First-principles data

crystal, space group, system, method, energy of substitution [eV]
Ni2PdSn, No. 123, "Cd substitutional on Pd (CdPd), 1 out of 8", r2SCAN meta-GGA, 1.01